Simulation summary

Task: estimate the PET-OMat-S (machine-learned potential) result for S2 Se1 Zn3 (I-4m2, no. 119).
Answer: V/N 21.3 A^3/atom